r2SCAN molecular dynamics predicts that the recoil ejection of Cl from the surface of Si(111), with one H on each top Si atom, then modified (H replaced by Cl: 0.9 per nm²) (kick along the outward normal to the Cl atom, which has 1 Cl-Si bond to the surface and is outermost, 1.15 nm² cell at 0 K, one trajectory after a recoil of 4.894 eV) has a backward pull on the Cl atom 10.29 fs into the trajectory of 2.59 eV/Å, a backward pull on the Cl atom 22.83 fs into the trajectory of 2.22 eV/Å, a backward pull on the Cl atom 38.23 fs into the trajectory of 1.67 eV/Å, a backward pull on the Cl atom 55.83 fs into the trajectory of 0.92 eV/Å and a backward pull on the Cl atom 80.03 fs into the trajectory of 0.33 eV/Å.